SrZr3O6 (R32) by MACE-MPA-0+D3(BJ) (machine-learned potential) -> cell volume per atom 13 Å3/atom
ZrNiSi4 (R-3m) by r2SCAN meta-GGA -> electronic density of states near the Fermi level (within about 0.2 eV) 0.260 states/eV per atom
NiCu3Al4 (Pmmm), +2.4% uniaxial deformation along [100] by DFT (PBEsol) (remark: doubtful: the k-mesh, or the interpolation on it, may be too coarse) -> electronic density of states near the Fermi level (within about 0.2 eV) 0.218 states/eV per atom
SiGe (P6_3/mmc), at p = 4.5 GPa by DFT (PBE) -> a 3.696 Å, lattice parameter c 5.849 Å, mass per unit volume 4.835 g/cm^3, mean nearest-neighbour (NN) spacing 2.587 Å, mean distance between the silicon site and the 6 closest atoms 2.587 Å
WTa3O8 (Pmmm), +0.8% uniaxial deformation along [100] by DFT (PBE) -> electronic density of states near the Fermi level (within about 0.4 eV) 0.450 states/eV per atom, total energy per atom referenced to zero strain 0.670 meV atom⁻¹, uniaxial stress (tension positive) 2.256 GPa
h-BN (P6_3/mmc), (0001) plane strained biaxially by -1.5%, remaining dimensions unchanged by rev-vdW-DF2 -> mean nearest-neighbour (NN) spacing 1.427 Å, distance from nitrogen to the closest atom in its first coordination shell 1.427 Å, longest N–neighbour distance in the first coordination sphere 1.427 Å
HfZrVGeO8 (I-4) by MACE-MPA-0 (machine-learned potential) -> cell volume per atom 11 Å3/atom
NiAg (R-3m) by SevenNet-l3i5 (machine-learned potential) -> bulk modulus 133 GPa
Ni3PtSi4 (Pm), +1.2% uniaxial strain along [001] by r2SCAN meta-GGA -> electronic density of states near the Fermi level (within about 0.2 eV) 0.288 states/eV per atom, total energy per atom referenced to zero strain 0.964 meV atom⁻¹, uniaxial stress (tension positive) 1.956 GPa
Ni3Sn2Sb2 (C2/m), +3% strain along [001], no Poisson relaxation by MACE-MPA-0 (machine-learned potential) -> total energy per atom referenced to zero strain 6.272 meV atom⁻¹, uniaxial stress (tension positive) 3.432 GPa
La2NiZnSb4 (P-4m2), at 4 GPa by DFT (PBE) -> electronic density of states near the Fermi level (within about 0.2 eV) 0.315 states/eV per atom
ScLuO3 (C2/m) by MACE-MPA-0+D3(BJ) (machine-learned potential) (remark: without LO-TO splitting) -> highest phonon wavenumber at q = 0 (without LO–TO splitting) 641 cm^-1